Calculated properties

gaseous ZnMe(OMe), name: methoxo(methyl)zinc by binary-encounter-Bethe (BEB) theory on G0W0 levels//ωB97X-D3(BJ) (remark: not checked against measurements) => total electron-impact ionization cross section at 10 eV 0.0199 Å², total electron-impact ionization cross section at 12 eV 0.461 Å², total electron-impact ionization cross section at 15 eV 1.40 Å², total electron-impact ionization cross section at 20 eV 3.60 Å², total electron-impact ionization cross section at 30 eV 6.92 Å², total electron-impact ionization cross section at 50 eV 9.95 Å²
gaseous Sn(O)Me, name: methyloxotin by binary-encounter-Bethe (BEB) theory on G0W0 levels//ωB97X-D3(BJ) (remark: not checked against measurements) => total electron-impact ionization cross section at 10 eV 0.182 Å², total electron-impact ionization cross section at 12 eV 0.746 Å², total electron-impact ionization cross section at 15 eV 1.87 Å², total electron-impact ionization cross section at 20 eV 4.08 Å², total electron-impact ionization cross section at 30 eV 6.85 Å², total electron-impact ionization cross section at 50 eV 8.88 Å²
gaseous Se(OEt), name: ethoxoselenium by binary-encounter-Bethe (BEB) theory on G0W0 levels//ωB97X-D3(BJ) (remark: not checked against measurements) => total electron-impact ionization cross section at 10 eV 0.267 Å², total electron-impact ionization cross section at 12 eV 0.873 Å², total electron-impact ionization cross section at 15 eV 2.13 Å², total electron-impact ionization cross section at 20 eV 4.64 Å², total electron-impact ionization cross section at 30 eV 8.30 Å², total electron-impact ionization cross section at 50 eV 11.2 Å²
gaseous ZnEt(nPr), name: ethyl(propyl)zinc by binary-encounter-Bethe (BEB) theory on G0W0 levels//ωB97X-D3(BJ) (remark: not checked against measurements) => total electron-impact ionization cross section at 10 eV 0.218 Å², total electron-impact ionization cross section at 12 eV 0.736 Å², total electron-impact ionization cross section at 15 eV 2.71 Å², total electron-impact ionization cross section at 20 eV 6.70 Å², total electron-impact ionization cross section at 30 eV 12.5 Å², total electron-impact ionization cross section at 50 eV 17.2 Å²
gaseous GaCl2(NiPr2), name: dichloro(diisopropylamido)gallium by binary-encounter-Bethe (BEB) theory on G0W0 levels//ωB97X-D3(BJ) (remark: not checked against measurements) => total electron-impact ionization cross section at 10 eV 0.175 Å², total electron-impact ionization cross section at 12 eV 0.623 Å², total electron-impact ionization cross section at 15 eV 3.57 Å², total electron-impact ionization cross section at 20 eV 10.3 Å², total electron-impact ionization cross section at 30 eV 19.6 Å², total electron-impact ionization cross section at 50 eV 27.2 Å²
gaseous CHClI2, name: chlorodiiodomethane by binary-encounter-Bethe (BEB) theory on G0W0 levels//ωB97X-D3(BJ) (remark: not checked against measurements) => total electron-impact ionization cross section at 10 eV 0.0899 Å², total electron-impact ionization cross section at 12 eV 1.56 Å², total electron-impact ionization cross section at 15 eV 4.37 Å², total electron-impact ionization cross section at 20 eV 8.47 Å², total electron-impact ionization cross section at 30 eV 13.4 Å², total electron-impact ionization cross section at 50 eV 16.5 Å²
gaseous Ru(C4H6)(CO)3, name: (butadiene)tricarbonylruthenium by binary-encounter-Bethe (BEB) theory on G0W0 levels//ωB97X-D3(BJ) (remark: not checked against measurements) => total electron-impact ionization cross section at 10 eV 0.513 Å², total electron-impact ionization cross section at 12 eV 1.73 Å², total electron-impact ionization cross section at 15 eV 3.87 Å², total electron-impact ionization cross section at 20 eV 8.87 Å², total electron-impact ionization cross section at 30 eV 16.8 Å², total electron-impact ionization cross section at 50 eV 23.5 Å²
gaseous RuCpEt(CO)2, name: dicarbonyl(cyclopentadienyl)(ethyl)ruthenium by binary-encounter-Bethe (BEB) theory on G0W0 levels//ωB97X-D3(BJ) (remark: not checked against measurements) => total electron-impact ionization cross section at 10 eV 0.746 Å², total electron-impact ionization cross section at 12 eV 2.20 Å², total electron-impact ionization cross section at 15 eV 5.07 Å², total electron-impact ionization cross section at 20 eV 11.4 Å², total electron-impact ionization cross section at 30 eV 20.8 Å², total electron-impact ionization cross section at 50 eV 28.6 Å²
gaseous Ru(OH)3, name: trihydroxoruthenium by binary-encounter-Bethe (BEB) theory on Hartree-Fock orbitals with an ωB97M-V threshold (remark: not checked against measurements) => total electron-impact ionization cross section at 10 eV 0.0998 Å², total electron-impact ionization cross section at 12 eV 0.316 Å², total electron-impact ionization cross section at 15 eV 1.01 Å²
gaseous MnBr(CO)3, name: bromotricarbonylmanganese by binary-encounter-Bethe (BEB) theory on G0W0 levels//ωB97X-D3(BJ) (remark: not checked against measurements) => total electron-impact ionization cross section at 10 eV 0.134 Å², total electron-impact ionization cross section at 12 eV 0.819 Å², total electron-impact ionization cross section at 15 eV 2.10 Å², total electron-impact ionization cross section at 20 eV 4.79 Å², total electron-impact ionization cross section at 30 eV 9.64 Å², total electron-impact ionization cross section at 50 eV 14.2 Å²
gaseous NiPr2, name: diisopropylaminyl radical by binary-encounter-Bethe (BEB) theory on G0W0 levels//ωB97X-D3(BJ) (remark: not checked against measurements) => total electron-impact ionization cross section at 10 eV 0.0810 Å², total electron-impact ionization cross section at 12 eV 0.454 Å², total electron-impact ionization cross section at 15 eV 2.16 Å², total electron-impact ionization cross section at 20 eV 6.59 Å², total electron-impact ionization cross section at 30 eV 13.2 Å², total electron-impact ionization cross section at 50 eV 18.6 Å²
gaseous MoCl4I, name: tetrachloroiodomolybdenum by binary-encounter-Bethe (BEB) theory on Hartree-Fock orbitals with an ωB97M-V threshold (remark: not checked against measurements; its ionization threshold is unsure) => total electron-impact ionization cross section at 10 eV 0.0489 Å²